Calculated properties

| formula | space group | theory | remark | top zone-centre optical mode [cm⁻¹] |
|---|---|---|---|---|
| La2NiCdO6 | R-3 | CHGNet 0.3.0 (machine-learned potential) | without LO-TO splitting | 653 |
| MgNi5 | Cmmm | rVV10 | without LO-TO splitting | 340 |
| RbGdSeS | P2/m | r2SCAN | without LO-TO splitting | 240 |
| Ga3B3As4Bi2 | P3m1 | SevenNet-l3i5 (machine-learned potential) | without LO-TO splitting | 642 |